Computed values

optPBE-vdW run on Ba3W2O9 [R-3c], Ce_W, site fraction 1/4 finished: net spin magnetic moment per cell = 2 μ_B, largest local spin magnetic moment μ_spin = 0.330 μ_B